DFT results

Crystal, Space group, Case, Theory, Surface energy γ [J m⁻²], measured
(100) titanium dioxide-B surface, -, 11.7 Å slab, GGA-PBEsol, 0.79, "TiO2 (rutile, P42/mnm): mean surface energy = 2.2 J/m² (surface enthalpy)"
(110) cubic yttrium platinum antimonide surface, #216, 6.9 Å slab, GGA-PBE, 1.12, -